DFT (r2SCAN) predicts that a vacancy of Hf next to a vacancy of O in HfSiO4 (I41/amd) (remark: v_Hf–v_O(-4) may not be converged) has a (3-/4-) level relative to the valence band maximum of 4.00 eV.
r²SCAN with HSE06 band edges gives nitrogen incorporated on the oxygen sublattice in B1 SrO a (+/0) level relative to the valence band maximum of 1.18 eV, a (+/0) level's depth below the conduction band minimum of 3.62 eV, a (0/-) level relative to the valence band maximum of 2.59 eV and a (0/-) level's depth below the conduction band minimum of 2.21 eV.
DD-RSH-CAM predicts that interstitial phosphorus in Al7BN8 (Cm) has a (+/0) level relative to the valence band maximum of 3.65 eV, a (+/0) level's depth below the conduction band minimum of 2.32 eV, a (0/-) level relative to the valence band maximum of 3.79 eV, a (0/-) level's depth below the conduction band minimum of 2.17 eV, a (-/3-) level relative to the valence band maximum of 4.69 eV and a (-/3-) level's depth below the conduction band minimum of 1.27 eV.
hybrid DFT (HSE06) predicts that a tellurium antisite on the molybdenum site in MoTe2 (P-6m2) (Wyckoff position 2h (1/3, 2/3, 0.32)) has a (+/0) level relative to the valence band maximum of 0.46 eV, a (+/0) level's depth below the conduction band minimum of 0.82 eV, a (0/-) level relative to the valence band maximum of 0.57 eV and a (0/-) level's depth below the conduction band minimum of 0.71 eV.
r²SCAN+rVV10 with HSE06 band edges predicts that lithium incorporated on the zinc sublattice in ordered Hg0.5Zn0.5Se (Pna21) has a (0/-) level relative to the valence band maximum of 0.05 eV and a (0/-) level's depth below the conduction band minimum of 1.02 eV.
DD-RSH-CAM predicts that Pb on Bi's site in Bi12SiO20 (I23) has a (+/-) level relative to the valence band maximum of 1.35 eV and a (+/-) level's depth below the conduction band minimum of 2.92 eV.
DD-RSH-CAM predicts that O on F's site in BaSrAg2Te2F2 (P4mm) has a (0/-) level relative to the valence band maximum of 0.07 eV and a (0/-) level's depth below the conduction band minimum of 2.80 eV.
DD-RSH-CAM gives N on Te's site in Cu2MgSnTe4 (I-4) a (0/-) level relative to the valence band maximum of 0.05 eV and a (0/-) level's depth below the conduction band minimum of 0.85 eV.